Calculated properties

rev-vdW-DF2 run on reaction Cu(CF3C(O)CC(CF3)O)(cod)* → Cu(cod)* + CF3C(O)CC(CF3)O* on Al-terminated θ-CuAl2(001), cod: 1,5-cyclooctadiene (remark: the barrier may be far too high, as the path may not begin at the reactant's lowest pose) finished: Cu-O bond length in the transition state (breaking bond) = 2.82 Å, magnitude of the TS imaginary frequency with the slab atoms held fixed = 42 cm-1, q_Bader(ads) at the TS = -3.62 e, ΔZPE‡ (forward) = 0.04 eV